{"compound": "TiCoSi", "space_group": "P-62m", "system": "Ta substituting for Ti, 1 in 9", "method": "DFT (r2SCAN)", "lattice parameter a [Å]": 5.980, "c lattice constant [Å]": 3.704, "⟨d⟩ from the doped site to its 15 NNs [Å]": 2.814, "atomic volume change ΔΩ/Ω_0 [%]": 0.328}
{"compound": "tetragonal BaGe2P2", "space_group": "P4_2mc, #105", "system": "Rb substituting for Ba (RbBa) (14-fold site), sublattice concentration 1/8", "method": "DFT (r2SCAN)", "lattice parameter a [Å]": 7.651, "c lattice constant [Å]": 8.587, "⟨d⟩ from the doped site to its 14 NNs [Å]": 3.647, "atomic volume change ΔΩ/Ω_0 [%]": 0.322}
{"compound": "Br6Tl2Zr", "system": "thin (001)-oriented layer, slab thickness of about 12 Å, surface indexed in the ordered cell", "method": "DFT-PBEsol", "lattice parameter a [Å]": 7.329, "cell parameter along the b axis [Å]": 12.71, "avg. NN distance r_NN [Å]": 2.748, "geometric thickness (center to center of the outermost atoms) [Å]": 10.13}
{"compound": "trigonal AlAu6La2", "space_group": "P-3m1, #164", "method": "DFT (r2SCAN)", "lattice parameter a [Å]": 6.361, "c lattice constant [Å]": 5.568, "D_calc [g/cm3]": 12.65, "avg. NN distance r_NN [Å]": 2.734, "minimum distance between any two atoms [Å]": 2.610}
{"compound": "tetragonal CaSn2Y", "space_group": "P4/mmm, #123", "system": "Ge substituting for Sn (GeSn), sublattice concentration 1/16", "method": "DFT (r2SCAN)", "lattice parameter a [Å]": 3.504, "c lattice constant [Å]": 8.811, "⟨d⟩ from the doped site to its 12 NNs [Å]": 3.344, "atomic volume change ΔΩ/Ω_0 [%]": -0.913}
{"compound": "rhombohedral Na2O6SiTe", "space_group": "R3, #146", "system": "F substituting for O (FO) (4-fold site), sublattice concentration 1/24", "method": "hybrid DFT (HSE06)", "lattice parameter a [Å]": 5.014, "c lattice constant [Å]": 15.92, "atomic volume change ΔΩ/Ω_0 [%]": 1.683}
{"compound": "tetragonal AuIn5La", "space_group": "P4/mmm, #123", "system": "Cd substituting for In (CdIn) (12-fold site), sublattice concentration 1/20", "method": "DFT (r2SCAN)", "lattice parameter a [Å]": 4.848, "c lattice constant [Å]": 7.602, "⟨d⟩ from the doped site to its 12 NNs [Å]": 3.327, "atomic volume change ΔΩ/Ω_0 [%]": -0.405}
{"compound": "L12 Fe3Ga", "system": "Bi substituting for Ga (BiGa), sublattice concentration 1/8", "method": "DFT (r2SCAN)", "lattice parameter a [Å]": 3.682, "⟨d⟩ from the doped site to its 12 NNs [Å]": 2.692, "atomic volume change ΔΩ/Ω_0 [%]": 3.407}
{"compound": "magnesium aluminate spinel", "space_group": "Fd-3m, #227", "system": "Ti substituting for Mg (TiMg), sublattice concentration 1/8", "method": "DFT (r2SCAN)", "lattice parameter a [Å]": 8.109, "⟨d⟩ from the doped site to its 4 NNs [Å]": 2.027, "atomic volume change ΔΩ/Ω_0 [%]": 0.896}
{"compound": "tetragonal CsCu4S3", "space_group": "P4/mmm, #123", "method": "DFT (r2SCAN)", "lattice parameter a [Å]": 3.943, "c lattice constant [Å]": 9.709, "observed": "a = 3.975, c = 9.689 Å"}
{"compound": "triclinic copper tungstate", "system": "Sc substituting for Cu (ScCu), sublattice concentration 1/4", "method": "DFT (r2SCAN)", "remark": "not the ground state", "lattice parameter a [Å]": 4.735, "cell parameter along the b axis [Å]": 4.920, "c lattice constant [Å]": 5.782, "⟨d⟩ from the doped site to its 4 NNs [Å]": 2.058, "atomic volume change ΔΩ/Ω_0 [%]": 0.602}
{"compound": "hexagonal Nb3Se4", "space_group": "P6_3/m, #176", "system": "Co substituting for Nb (CoNb), sublattice concentration 1/12", "method": "DFT-PBEsol", "lattice parameter a [Å]": 9.993, "c lattice constant [Å]": 3.435, "⟨d⟩ from the doped site to its 8 NNs [Å]": 2.656, "atomic volume change ΔΩ/Ω_0 [%]": -0.205}
{"compound": "B2 cobalt aluminide", "system": "Ge substituting for Co (GeCo), sublattice concentration 1/16", "method": "DFT (r2SCAN)", "lattice parameter a [Å]": 2.852, "⟨d⟩ from the doped site to its 8 NNs [Å]": 2.580, "atomic volume change ΔΩ/Ω_0 [%]": 3.301}
{"compound": "MgCuSb", "space_group": "Cmc21", "system": "Bi substituting for Sb, 1 in 8", "method": "DFT (r2SCAN)", "lattice parameter a [Å]": 4.353, "cell parameter along the b axis [Å]": 7.532, "c lattice constant [Å]": 7.218, "⟨d⟩ from the doped site to its 10 NNs [Å]": 2.965, "atomic volume change ΔΩ/Ω_0 [%]": 1.062}
{"compound": "Sr2Ca6IrPd", "space_group": "Fm-3m", "method": "DFT (r2SCAN)", "lattice parameter a [Å]": 11.41}
{"compound": "orthorhombic BaO16Ta6", "space_group": "Amm2, #38", "system": "P substituting for O (PO) (site 10 of 10), with 6.25% phosphorus", "method": "hybrid DFT (HSE06)", "lattice parameter a [Å]": 3.858, "cell parameter along the b axis [Å]": 10.18, "c lattice constant [Å]": 16.06, "⟨d⟩ from the doped site to its 3 NNs [Å]": 2.560, "atomic volume change ΔΩ/Ω_0 [%]": 4.873}
{"compound": "trigonal HfMo2N6Nb3", "space_group": "P3m1, #156", "method": "DFT (r2SCAN)", "lattice parameter a [Å]": 2.967, "c lattice constant [Å]": 16.67}
{"compound": "trigonal Bi2PdZr6", "space_group": "P31m, #157", "method": "DFT (r2SCAN)", "lattice parameter a [Å]": 7.958, "c lattice constant [Å]": 3.732}
{"compound": "Y8CTe4Se3", "space_group": "R-3m", "method": "DFT (r2SCAN)", "lattice parameter a [Å]": 8.252, "c lattice constant [Å]": 20.93}
{"compound": "orthorhombic CdHg6SeTe6", "space_group": "Imm2, #44", "system": "Tl substituting for Hg (TlHg) (site 1 of 3), sublattice concentration 1/12", "method": "DFT (r2SCAN)", "lattice parameter a [Å]": 4.632, "cell parameter along the b axis [Å]": 32.40, "c lattice constant [Å]": 6.539, "⟨d⟩ from the doped site to its 4 NNs [Å]": 3.000, "atomic volume change ΔΩ/Ω_0 [%]": 1.531}
{"compound": "rhombohedral Al4Ga3N7", "space_group": "R-3m, #166", "method": "hybrid DFT (HSE06)", "lattice parameter a [Å]": 2.906, "c lattice constant [Å]": 49.85}
{"compound": "rhombohedral CaIn4MnSe8", "space_group": "R3m, #160", "method": "DFT-PBEsol", "lattice parameter a [Å]": 8.130, "c lattice constant [Å]": 19.47}
{"compound": "orthorhombic Si5Sn", "space_group": "Cmc2_1, #36", "system": "Ga substituting for Si (GaSi) (site 2 of 5), sublattice concentration 1/30", "method": "DFT (r2SCAN)", "lattice parameter a [Å]": 3.907, "cell parameter along the b axis [Å]": 11.21, "c lattice constant [Å]": 13.01, "⟨d⟩ from the doped site to its 4 NNs [Å]": 2.430, "atomic volume change ΔΩ/Ω_0 [%]": 0.098}
{"compound": "Cu3Ga2Pd4", "system": "thin (10-10)-oriented layer, slab thickness of about 7 Å, surface indexed in the ordered cell", "method": "DFT-PBEsol", "lattice parameter a [Å]": 4.185, "cell parameter along the b axis [Å]": 7.884, "avg. NN distance r_NN [Å]": 2.490, "geometric thickness (center to center of the outermost atoms) [Å]": 5.801}
{"compound": "rhombohedral GaInN7Sc5", "space_group": "R3m, #160", "system": "Ti substituting for Sc (TiSc) (site 3 of 5), with 20% titanium", "method": "DFT (r2SCAN)", "lattice parameter a [Å]": 3.149, "c lattice constant [Å]": 53.89, "⟨d⟩ from the doped site to its 6 NNs [Å]": 2.170, "atomic volume change ΔΩ/Ω_0 [%]": -2.887}
{"compound": "orthorhombic AgBa2In4Pd3", "space_group": "C222, #21", "system": "Cd substituting for In (CdIn) (site 2 of 3), sublattice concentration 1/12", "method": "DFT (r2SCAN)", "lattice parameter a [Å]": 6.943, "cell parameter along the b axis [Å]": 6.924, "c lattice constant [Å]": 10.50, "⟨d⟩ from the doped site to its 4 NNs [Å]": 2.792, "atomic volume change ΔΩ/Ω_0 [%]": -0.049}
{"compound": "tetragonal ordered SrZn2Ge0.5Si1.5", "space_group": "P-4m2, #115", "system": "Al substituting for Si (AlSi) (4-fold site), sublattice concentration 1/12", "method": "DFT (r2SCAN)", "lattice parameter a [Å]": 4.294, "c lattice constant [Å]": 10.54, "⟨d⟩ from the doped site to its 4 NNs [Å]": 2.620, "atomic volume change ΔΩ/Ω_0 [%]": 0.285}
{"compound": "scandium aluminate perovskite", "system": "Fe substituting for Al (FeAl), sublattice concentration 1/8", "method": "DFT (r2SCAN)", "lattice parameter a [Å]": 5.248, "cell parameter along the b axis [Å]": 7.256, "c lattice constant [Å]": 4.944, "⟨d⟩ from the doped site to its 6 NNs [Å]": 1.984, "atomic volume change ΔΩ/Ω_0 [%]": 1.413}
{"compound": "orthorhombic N2OTaY", "space_group": "Pmc2_1, #26", "system": "Sc substituting for Y (ScY) (next to 6 N and 2 O), sublattice concentration 1/8", "method": "DFT (r2SCAN)", "lattice parameter a [Å]": 7.831, "cell parameter along the b axis [Å]": 5.475, "c lattice constant [Å]": 5.682, "⟨d⟩ from the doped site to its 8 NNs [Å]": 2.479, "atomic volume change ΔΩ/Ω_0 [%]": -1.096}
{"compound": "triclinic Ba2LaO6Ru", "space_group": "P-1, #2", "method": "DFT-PBEsol", "remark": "not the ground state", "lattice parameter a [Å]": 5.962, "cell parameter along the b axis [Å]": 5.969, "c lattice constant [Å]": 6.013}
{"compound": "tetragonal Ba3N2OZn", "space_group": "P4/mmm, #123", "system": "Si substituting for N (SiN), sublattice concentration 1/8", "method": "DFT (r2SCAN)", "lattice parameter a [Å]": 4.145, "c lattice constant [Å]": 9.447, "mean dopant–nearest-neighbour distance [Å]": 2.165, "atomic volume change ΔΩ/Ω_0 [%]": 4.961}
{"compound": "monoclinic C6NbTa2W3", "space_group": "Cm, #8", "system": "Mo substituting for W (MoW) (site 2 of 3), sublattice concentration 1/6", "method": "DFT (r2SCAN)", "lattice parameter a [Å]": 5.965, "cell parameter along the b axis [Å]": 5.716, "c lattice constant [Å]": 7.867, "⟨d⟩ from the doped site to its 6 NNs [Å]": 2.237, "atomic volume change ΔΩ/Ω_0 [%]": -0.037}